carbon (C) (space group Fd-3m), Be_C–Mg_C, charge -1, spin 1/2, about Cs symmetry, nucleus: C with 4 C at 1.53 to 1.55 Å, 2.37 Å from the atom with the most spin by PBEsol on HSE06 geometries → ¹³C isotropic hyperfine parameter a_iso 20.8 MHz, b(¹³C) (where A∥ = a + 2b) 3.65 MHz, N↑ − N↓ in the atom's Voronoi cell 0.028 electrons
3C-carborundum (space group F-43m), B_C–B_C, 3C polytype, charge -1, spin 1/2, about C2v symmetry, nucleus: C with 4 Si at 1.88 to 1.89 Å, 6.19 Å from the atom with the most spin, mean of 2 alike by PBEsol on HSE06 geometries → ¹³C isotropic hyperfine parameter a_iso 1.52 MHz, b(¹³C) (where A∥ = a + 2b) 1.46 MHz, N↑ − N↓ in the atom's Voronoi cell 0.013 electrons